IrO2 (Pa-3) by r²SCAN -> magnetic moment 0.21 μB per atom
F₇HSr₂ (P3̄m1) by r²SCAN -> E_form -2.78 eV atom⁻¹
Ba3Ga4O9 (C2), temperature: 1200 by PET-MAD, by classical dynamics at 300 K -> linear expansion coefficient α at room temperature from uMLIP molecular dynamics 10.4 ppm/K
AsMg₃N (Imma) by HSE06 -> calculated smallest valence-to-conduction band separation at the same k-point 2.28 eV
H₆Li₂Ni (Fm3̄m) by r²SCAN -> theoretical density 2.02 g/cm3, decomposition energy (negative if stable) 6 meV atom⁻¹, cohesive energy Ec 2.68 eV atom⁻¹
B2 FNa by r²SCAN -> theoretical density 3.20 g/cm3, decomposition energy (negative if stable) 143 meV atom⁻¹, cohesive energy Ec 3.79 eV atom⁻¹; vs observed: FNa (Fm-3m): cohesive energy = 760 kJ/mol (atomization energy of the solid, per formula unit); FNa (villiaumite, cubic, Fm-3m): density = 2.79 g/cm³
BeCrO₄ (I4̄) by PBEsol -> E_form -2.06 eV atom⁻¹
IrNiW (P2₁/m) by r²SCAN -> volume 13.5 A^3/atom
Li4NiTeO6 (C2/m) by r²SCAN -> theoretical density 4.80 g/cm3, decomposition energy (negative if stable) 21 meV atom⁻¹, cohesive energy Ec 4.32 eV atom⁻¹
CsCrSe2 (R-3m) by PBE -> theoretical density 5.33 g/cm3, decomposition energy (negative if stable) 21 meV atom⁻¹, cohesive energy Ec 3.28 eV atom⁻¹
Br₄OTiTl₂ (P4mm) by r2SCAN+rVV10 -> E_form -1.50 eV atom⁻¹
Gd₂Mg₃Ru (P4/mmm) by r²SCAN (remark: the magnetic order is undecided) -> maximum local magnetic moment 7.10 μ_B, μ0M 0.00 T, abs((N_↑ − N_↓)/(N_↑ + N_↓)) at EF 0.0 %, magnetic energy difference ΔE = E_other − EFM (lowest-energy other order) -1 meV per magnetic atom